DFT results

Task: estimate the r2SCAN+rVV10 result for a single Mg adatom on Zn(0001).
Answer: shortest distance to an Zn atom at the most stable adsorption site 2.88 Å, vertical distance above the outermost atom of the clean surface, at the minimum-energy site 2.53 Å, Bader charge at the most stable site 0.58 e, abs(m$_{s}$) of the adatom from Hirshfeld partitioning, lowest-energy adsorption site 0.00 μB and hcp−fcc hollow-site energy difference -0.001 eV